- W (110) (Im-3m) on an As2O5 (110) (P2_12_12_1) substrate: r²SCAN+rVV10 with HSE06 band edges (remark: this method failed a lab check: a barrier's change between two metals on one substrate) electron Schottky barrier 0.179 eV, hole Schottky barrier 3.61 eV
- Al (111) (Fm-3m) on a Si3N4 (0001) (P6_3/m) substrate: r²SCAN+rVV10 with HSE06 band edges (remark: this method failed a lab check: a barrier's change between two metals on one substrate) electron Schottky barrier 3.79 eV, hole Schottky barrier 2.00 eV
- In2O3 (0001) (corundum structure) covered by Pt (001): r²SCAN+rVV10 with HSE06 band edges electron Schottky barrier 0.0693 eV
- CoSi2 deposited on AlSb (110): r²SCAN with HSE06 band edges (remark: this method failed a lab check: a barrier's change between two contacts on one III–V crystal; this method failed a lab check: a barrier's change between two nitrides or other such compounds on Si or Ge) electron Schottky barrier 0.988 eV, hole Schottky barrier 0.583 eV
- In (001)–1L-α-In2Se3 (tetrahedral In down) interface: r²SCAN+rVV10 with HSE06 band edges (remark: this method failed a lab check: a barrier's change between two contacts, against spectra) electron Schottky barrier 0.129 eV, hole Schottky barrier 1.41 eV
- Al (111) (Fm-3m) on a Mg2V2O7 (010) (P-1) substrate: r²SCAN+rVV10 with HSE06 band edges (remark: this method failed a lab check: a barrier's change between two metals on one substrate) electron Schottky barrier 0.519 eV, hole Schottky barrier 3.70 eV
- Cr2AlC (0001) (P6_3/mmc) on a SrH2 (001) (Pnma) substrate: r²SCAN+rVV10 with HSE06 band edges (remark: this method failed a lab check: a barrier's change between two metals on one substrate) electron Schottky barrier 0.709 eV, hole Schottky barrier 3.50 eV
- Sr on AlSb(001): r²SCAN with HSE06 band edges (remark: this method failed a lab check: a barrier's change between two contacts on one III–V crystal; this method failed a lab check: a barrier's change between two nitrides or other such compounds on Si or Ge) electron Schottky barrier 0.354 eV, hole Schottky barrier 1.22 eV
- Au deposited on InAlAs2 (110): r²SCAN with HSE06 band edges (remark: this method failed a lab check: a barrier's change between two contacts on one III–V crystal; this method failed a lab check: a barrier's change between two nitrides or other such compounds on Si or Ge) electron Schottky barrier 0.758 eV, hole Schottky barrier 0.602 eV
- SrF2 (110) (fluorite type) covered by Ag (111): r²SCAN+rVV10 with HSE06 band edges electron Schottky barrier 4.33 eV
- monolayer MoSSe (Se side down) on PdBi2: r²SCAN+rVV10 with HSE06 band edges (remark: this method failed a lab check: a barrier's change between two contacts, against spectra) electron Schottky barrier 0.494 eV, hole Schottky barrier 1.45 eV
- YPd3 (110) (Pm-3m) on a LaLuO3 (100) (Pnma) substrate: r²SCAN+rVV10 with HSE06 band edges (remark: this method failed a lab check: a barrier's change between two metals on one substrate) electron Schottky barrier 3.19 eV, hole Schottky barrier 3.37 eV